r²SCAN gives the Pd3Ag2Sn(010) surface in Cmmm, #65 (12.3 Å film) a mean distance to the nearest neighbour of 2.748 Å, a distance between the film's outermost nuclei of 10.66 Å and a shortest distance between two atoms of 2.651 Å. HSE06 gives the (010) surface of Cd2HgSSe2 in Cmc21 (7.4 Å film) a mean distance to the nearest neighbour of 2.526 Å, a distance between the film's outermost nuclei of 5.572 Å and a shortest distance between two atoms of 2.415 Å. r²SCAN gives the TiTaCu(100) surface in P4/nmm, #129 (6.4 Å film) a mean distance to the nearest neighbour of 2.588 Å, a distance between the film's outermost nuclei of 4.691 Å and a shortest distance between two atoms of 2.486 Å. HSE06 predicts that the BaCoO2(10-10) surface in P3121, #152 (11.5 Å film) has a mean distance to the nearest neighbour of 2.068 Å, a distance between the film's outermost nuclei of 11.10 Å and a shortest distance between two atoms of 1.780 Å. r²SCAN predicts that the W4Ni3(010) surface in Cm, #8 (5.3 Å film) has a mean distance to the nearest neighbour of 2.449 Å, a distance between the film's outermost nuclei of 3.969 Å and a shortest distance between two atoms of 2.345 Å. HSE06+D3 predicts that a 2D sheet of PdP2S6 in C2, #5 (3 layers) has a mean distance to the nearest neighbour of 2.060 Å, a height between the outermost atoms of 16.43 Å and a mean spacing of the layers of 6.638 Å. PBEsol predicts that the Ag5F3Br2(100) surface in C2/m, #12 (10.3 Å film) has a mean distance to the nearest neighbour of 2.407 Å, a distance between the film's outermost nuclei of 8.616 Å and a shortest distance between two atoms of 2.266 Å. r²SCAN predicts that the TaPd(110) surface in P4/mmm, #123 (11.8 Å film) has a mean distance to the nearest neighbour of 2.752 Å, a distance between the film's outermost nuclei of 9.757 Å and a shortest distance between two atoms of 2.722 Å. r²SCAN predicts that the MgTaRh2(100) surface in I4/mmm, #139 (8.4 Å film) has a mean distance to the nearest neighbour of 2.638 Å, a distance between the film's outermost nuclei of 7.236 Å and a shortest distance between two atoms of 2.587 Å. r²SCAN predicts that the (100) surface of Ta5Cr in C2/m (9.7 Å film) has a mean distance to the nearest neighbour of 2.662 Å, a distance between the film's outermost nuclei of 7.737 Å and a shortest distance between two atoms of 2.574 Å. PBEsol gives a film, in (010) orientation, of MnFe6Al5 (about 12 Å thick ({110} on the underlying cubic axes), with Mg for the outermost Al) a mean distance to the nearest neighbour of 2.411 Å, a height between the outermost atoms of 12.19 Å and a distance from a replaced site to the nearest atom of the rest of the film of 2.660 Å. r²SCAN gives the AgS2(001) surface in Pa-3, #205 (6.1 Å film) a mean distance to the nearest neighbour of 2.212 Å, a distance between the film's outermost nuclei of 4.338 Å and a shortest distance between two atoms of 2.024 Å. r2SCAN+D3(BJ) predicts that a 2D sheet of Cu2Sb2Se5 in C2/m, #12 (1 layer) has a mean distance to the nearest neighbour of 2.413 Å, a height between the outermost atoms of 6.010 Å, a lattice constant a of 3.934 Å and a lattice constant b of 6.444 Å. r²SCAN predicts that the (0001) surface of Mn3N2 in R-3c (6.8 Å film) has a mean distance to the nearest neighbour of 1.893 Å, a distance between the film's outermost nuclei of 6.152 Å and a shortest distance between two atoms of 1.814 Å. PBEsol gives a film, in (100) orientation, of Ta4Cr (about 7 Å thick ({210} on the underlying cubic axes), with Nb for the outermost Ta) a mean distance to the nearest neighbour of 2.612 Å, a height between the outermost atoms of 6.218 Å and a distance from a replaced site to the nearest atom of the rest of the film of 2.666 Å. HSE06 gives the Ag2InGaTe4(100) surface in I-42m, #121 (6.3 Å film) a mean distance to the nearest neighbour of 2.731 Å, a distance between the film's outermost nuclei of 5.686 Å and a shortest distance between two atoms of 2.626 Å. r²SCAN gives the In3Ga2Sb5(100) surface in I-4m2, #119 (9.0 Å film) a mean distance to the nearest neighbour of 2.727 Å, a distance between the film's outermost nuclei of 7.462 Å and a shortest distance between two atoms of 2.640 Å. r²SCAN predicts that the (100) surface of WMo3C4 in Pmn21 (5.8 Å film) has a mean distance to the nearest neighbour of 2.086 Å, a distance between the film's outermost nuclei of 4.168 Å and a shortest distance between two atoms of 2.023 Å. PBEsol predicts that a film, in (11-20) orientation, of PbSnTe2 (about 9 Å thick ({110} on the underlying cubic axes), with Se for the outermost Te) has a mean distance to the nearest neighbour of 2.886 Å, a height between the outermost atoms of 6.397 Å and a distance from a replaced site to the nearest atom of the rest of the film of 2.718 Å. r²SCAN predicts that the YZr2N3(11-20) surface in P-3m1, #164 (9.8 Å film) has a mean distance to the nearest neighbour of 2.224 Å, a distance between the film's outermost nuclei of 8.754 Å and a shortest distance between two atoms of 2.115 Å. r²SCAN predicts that the Ti3Ni3GeSi2(10-10) surface in P-62m, #189 (10.5 Å film) has a mean distance to the nearest neighbour of 2.402 Å, a distance between the film's outermost nuclei of 9.438 Å and a shortest distance between two atoms of 2.299 Å. r²SCAN predicts that the CaMg4Pd2(001) surface in P42/mnm, #136 (6.6 Å film) has a mean distance to the nearest neighbour of 2.715 Å, a distance between the film's outermost nuclei of 4.396 Å and a shortest distance between two atoms of 2.603 Å. r²SCAN predicts that the (110) surface of Zr2Co2Sn in Cmmm (14.9 Å film) has a mean distance to the nearest neighbour of 2.552 Å, a distance between the film's outermost nuclei of 13.63 Å and a shortest distance between two atoms of 2.472 Å. HSE06 predicts that the (11-20) surface of CsIBr2 in R-3m (16.1 Å film) has a mean distance to the nearest neighbour of 2.978 Å, a distance between the film's outermost nuclei of 13.69 Å and a shortest distance between two atoms of 2.696 Å. r²SCAN predicts that the CaMgAu2(10-10) surface in R-3m, #166 (9.4 Å film) has a mean distance to the nearest neighbour of 2.782 Å, a distance between the film's outermost nuclei of 7.882 Å and a shortest distance between two atoms of 2.618 Å. HSE06 predicts that the (101) surface of Sr2SbBr in I41/amd (17.5 Å film) has a mean distance to the nearest neighbour of 3.200 Å, a distance between the film's outermost nuclei of 16.01 Å and a shortest distance between two atoms of 3.080 Å. r²SCAN predicts that the Pd3Te2(100) surface in Cmcm, #63 (5.8 Å film) has a mean distance to the nearest neighbour of 2.656 Å, a distance between the film's outermost nuclei of 4.140 Å and a shortest distance between two atoms of 2.608 Å. r²SCAN predicts that the Sc4CP2(010) surface in Pbam, #55 (10.3 Å film) has a mean distance to the nearest neighbour of 2.370 Å, a distance between the film's outermost nuclei of 9.221 Å and a shortest distance between two atoms of 2.204 Å. HSE06 predicts that the (11-20) surface of CdGaSbTe in R3m (8.8 Å film) has a mean distance to the nearest neighbour of 2.687 Å, a distance between the film's outermost nuclei of 7.356 Å and a shortest distance between two atoms of 2.623 Å. r²SCAN gives the Y7Pt2Se2(010) surface in Imm2, #44 (7.5 Å film) a mean distance to the nearest neighbour of 2.782 Å, a distance between the film's outermost nuclei of 6.479 Å and a shortest distance between two atoms of 2.680 Å. r²SCAN gives the (100) surface of ThIrSi3 in I4mm (8.5 Å film) a mean distance to the nearest neighbour of 2.499 Å, a distance between the film's outermost nuclei of 6.595 Å and a shortest distance between two atoms of 2.287 Å. r2SCAN+rVV10 gives a 2D sheet of cobalt(II) hexafluoroantimonate in P-1, #2 (1 layer) a mean distance to the nearest neighbour of 1.904 Å, a height between the outermost atoms of 7.333 Å, a lattice constant a of 4.933 Å and a lattice constant b of 5.351 Å.